r²SCAN+rVV10 run on orthorhombic niobium molybdenum telluride (Nb5MoTe4) (space group Cmmm) finished: ρ = 7.98 g/cm^3, energy relative to the most stable decomposition products = 74 meV/atom, cohesive energy per atom = 5.35 eV/atom, electronic DOS g(EF) = 0.46 per eV per atom
r²SCAN+rVV10 run on tetragonal barium strontium telluride (BaSr4Te5) (space group I4/mmm) finished: ρ = 4.87 g/cm^3, energy relative to the most stable decomposition products = 13 meV/atom, cohesive energy per atom = 4.29 eV/atom
r2SCAN run on BaMn2Co4Ge2 (space group P4/mmm) finished: ρ = 6.93 g/cm^3, energy relative to the most stable decomposition products = 162 meV/atom, cohesive energy per atom = 4.07 eV/atom, electronic DOS g(EF) = 0.51 per eV per atom
r²SCAN+rVV10 run on tetragonal rubidium gallium germanide (RbGa2Ge) (space group I4/mmm) finished: ρ = 3.81 g/cm^3, energy relative to the most stable decomposition products = 128 meV/atom, cohesive energy per atom = 2.82 eV/atom
r2SCAN run on tetragonal ZrGa3 intermetallic (space group I4/mmm) finished: ρ = 7.25 g/cm^3, cohesive energy per atom = 4.06 eV/atom, electronic DOS g(EF) = 0.257 per eV per atom
r2SCAN run on Cs3W2Si2N8 (space group I-42d) finished: ρ = 5.54 g/cm^3, energy relative to the most stable decomposition products = 73 meV/atom, cohesive energy per atom = 5.17 eV/atom, electronic DOS g(EF) = 0.37 per eV per atom
r²SCAN+rVV10 run on monoclinic lithium magnesium tin sulfide (Li2MgSnS4) (space group Pc) finished: ρ = 2.69 g/cm^3, energy relative to the most stable decomposition products = 5 meV/atom, cohesive energy per atom = 3.82 eV/atom
r²SCAN+rVV10 run on rhombohedral barium telluride (BaTe) (space group R-3m) finished: ρ = 5.10 g/cm^3, cohesive energy per atom = 4.44 eV/atom; vs measured: BaTe (Fm-3m): density 5.13 g/cm³ (298 K), cohesive energy 707 kJ/mol, or 3.66 eV per atom (heats of formation)